DFT results

Crystal; Space group; System; Method; Computed smallest direct gap [eV]
Sn3S2Se4; P-3m1; +4.5% biaxial strain in the (0001) plane; HSE12s; 1.218
Au1 Na5 O2 Te1; P4/mmm, #123; -; r2SCAN+D3(BJ); 1.965
Cd2 Mg2 Na1 P3; R-3m, #166; -; PBEsol; 0.622
Ra4BiP3H4; R3m; -; AM05+SOC; 0.320